* WCrO6 (tungsten chromium oxide) (Amm2): rev-vdW-DF2 hole conductivity effective mass (directional harmonic mean) 1.554 m0
* ordered Ta0.5Nb0.5 (Pm-3m), keeping the TaW lattice: PBEsol single-crystal elastic constant C44 55.07 GPa, Poisson's ratio from the Hill-averaged bulk and shear moduli 0.385, speed of sound (longitudinal, polycrystalline) 4.874 km s⁻¹, transverse acoustic velocity v_T in polycrystalline form 2.111 km s⁻¹, θ_D^el 278.8 K; vs experiment: unstrained Ta0.5Nb0.5 (alloy, Im-3m): Debye temperature 261 K
* ZrTaN2 (zirconium tantalum nitride) (P-6m2): MACE-MPA-0 (machine-learned potential) volume per atom 11.4 Å³/atom
* ordered In0.75Al0.25N (Pm), under uniaxial strain of -0.75% in the [010] direction: PBE calculated bandgap energy 0.27 eV
* GeO7SiY2 (Cm), +0.75% biaxial strain parallel to (010): PBE maximum first-shell bond length around germanium 1.772 Å, out-of-plane strain normal to (010) -0.808 %
* TiTaNbC3 (titanium tantalum niobium carbide) (I4mm), +1.6% equibiaxial strain in (001), other strain components zero: r²SCAN density of states within about 0.2 eV of the Fermi energy 0.328 states/eV per atom, strain energy 12.75 meV/atom, ⟨σ_∥⟩ (tension positive) 11.34 GPa
* TiTaSiGe (Pmm2), +2% uniaxial strain along [010], other dimensions held: r2SCAN+rVV10 density of states within about 0.2 eV of the Fermi energy 0.494 states/eV per atom
* Ta-Ru-Ni compound Ta2Ru3Ni3 (Pmmm): PBE calculated bandgap energy 0.00 eV
* BSb (P-6m2): LDA Voigt–Reuss–Hill shear modulus 31.26 GPa, aggregate Young's modulus Y (VRH) 77.87 GPa, single-crystal elastic constant C11 268.4 GPa, single-crystal elastic constant C12 90.08 GPa, single-crystal elastic constant C13 1.93 GPa, single-crystal elastic constant C33 20.95 GPa
* K2AgGaH6 (potassium silver gallium hydride) (Fm-3m), P = 9 GPa: RPBE density of states within about 0.2 eV of the Fermi energy 0.086 states/eV per atom
* C3Si2Ti (I-4m2): LDA hole conductivity effective mass (directional harmonic mean) 0.718 m0, Voigt–Reuss–Hill shear modulus 83.72 GPa, aggregate Young's modulus Y (VRH) 221.6 GPa, single-crystal elastic constant C11 422.1 GPa, single-crystal elastic constant C12 54.55 GPa
* Al2SeS (P-6m2), -0.8% biaxial strain in the (0001) plane: PET-OMat-S+D3(BJ) (machine-learned potential) (remark: without LO-TO splitting) ω_max(Γ) 481 cm^-1
* Zr-Pb compound Zr10Pb7 (P-31m): BLYP (remark: doubtful: it includes the strain energy of another functional's geometry) ΔH_f -0.11 eV per atom
* HfPtSe4 (P2/m): LDA volume per atom 21.7 Å³/atom
* HgCdSe2 (P3m1), at 1 GPa: MACE-MPA-0 (machine-learned potential) (remark: without LO-TO splitting) ω_max(Γ) 166 cm^-1
* ordered Sn0.125Ge0.125Si0.75 (Cm): PBE volume per atom 22.6 Å³/atom
* Ba3Sc2S6 (barium scandium sulfide) (I4/mmm): PBE compression modulus 48 GPa
* VCo4Si10 (I4/mmm): MACE-MPA-0 (machine-learned potential) ΔH_f -0.39 eV per atom
* ordered Cd0.5Hg0.25Zn0.25Te (P3m1), P3m1-ordered, unlike-pair fraction 10%: SevenNet-l3i5 (machine-learned potential) volume per atom 34.9 Å³/atom
* CuAlTe2 (I-42d): PET-OMAD-S (machine-learned potential) volume per atom 27.0 Å³/atom
* ordered Hf0.5Zr0.5O2 (Pmmn), +2% biaxial strain parallel to (001): GLLB-SC electron effective mass m* 1.11 m0
* HgZnSSe (R3m), +3% biaxial strain in the (0001) plane, other dimensions held: LDA strain energy 18.62 meV/atom, ⟨σ_∥⟩ (tension positive) 4.016 GPa
* FeS (iron sulfide) (P4/nmm), -0.8% biaxial strain parallel to (001): PBE+D3(BJ) (remark: without LO-TO splitting) ω_max(Γ) 424 cm^-1
* CN2Ti4 (I4/mmm), keeping the Hf4CN2 lattice: PBEsol mean nearest-neighbor separation 2.184 Å, average distance from the Ti site to its first coordination shell 2.251 Å
* CdGeN2 (P3m1), P = 3 GPa: PBE (remark: doubtful) average distance from the Ge site to its first coordination shell 1.761 Å
* NbSi (niobium silicide) (Cmmm): r²SCAN density of states within about 0.2 eV of the Fermi energy 0.477 states/eV per atom, average Fermi velocity 7.917 10⁵ m/s
* Ba3ZrPb2O9 (barium zirconium lead oxide) (P-3m1): MACE-MPA-0 (machine-learned potential) volume per atom 16.1 Å³/atom
* ZrTi2VSi4 (zirconium titanium vanadium silicide) (Pmmm), [100]–[010] shear strain: +3%: PBEsol mean nearest-neighbor separation 2.570 Å, shortest Ti–X distance (X in the first shell) 2.525 Å, maximum first-shell bond length around titanium 2.942 Å
* AsGa4N2P (P3m1), under uniaxial strain of +0.75% in the [0001] direction: MACE-MPA-0 (machine-learned potential) volume per atom 16.8 Å³/atom
* Ba2SrZr3O9 (barium strontium zirconium oxide) (Cmmm), keeping the Ba2SrTi3O9 lattice: PBEsol mean nearest-neighbor separation 2.126 Å, average nearest-neighbor distance at the 6-coordinate Zr site 1.974 Å
* Pt-Fe compound Pt2Fe3 (I4/mmm): PBE ΔH_f -0.12 eV per atom
* Mn-Fe-Pt compound MnFePt2 (Pmmm): PBE (remark: not the ground state) net magnetic moment μ 1.89 μB/atom